DFT-PBEsol predicts that the band of the Si-Cl stretch of Cl bonded to Si (mixed with the motion of the slab's own bonds; 2 modes per cell) at the reacting site after the step SiH2Cl2(g) → SiH2Cl* + Cl* (at two bonded surface atoms (bare Si and bare Si)) on H-terminated Si(110) (apart from the reaction site) (supercell cross-section 1.3 nm²) (remark: not checked against measurements; the product may have lower forms; rough, from few k-points) has an IR intensity per cell summed over both in-plane directions of 64 km/mol.